First-principles data

1. Y₃Rh₂NiIn₃(101̄0) surface (P6̄2m), 6.4 Å film: r2SCAN N(E) within ~0.2 eV of EF 0.626 states/eV per atom
2. Ca₂HgI₄ (R3̄m), 2D sheet, 1 layer: SCAN+rVV10 effective mass of electrons 0.62 mₑ
3. Hf₄C₃(112̄0) surface (R3̄m), 8.2 Å film: HSE06 theoretical band gap 0.0 eV
4. PdNb₂S₄Se₂ (C2/m), Au atom occupying a Pd lattice site (AuPd), 1 in 5: rVV10 N(E) within ~0.4 eV of EF 0.217 states/eV per atom
5. ZrTaRu (I4mm): MACE-MPA-0 (machine-learned potential) single-crystal elastic constant C44 70.56 GPa, polycrystalline Poisson's ratio ν (Hill average) 0.342, aggregate compressional wave velocity VP 4.909 km/s, polycrystalline transverse sound velocity 2.404 km/s, Debye temperature ΘD from the average sound velocity 307.8 K
6. 3R-InSe, 2D sheet, 1 layer: r2SCAN+D3(BJ) average nearest-neighbor distance 2.645 angstrom, out-of-plane distance between the outermost atoms 5.335 angstrom, lattice constant a 4.016 angstrom
7. IrAl₂(101̄0) surface (P6̄2m), 18.4 Å film: TM N(E) within ~0.2 eV of EF 0.340 states/eV per atom
8. Ni₅Cu₂Au₂ (Immm): EAM (force field) polycrystalline transverse sound velocity 1.868 km/s, Debye temperature ΘD from the average sound velocity 270.1 K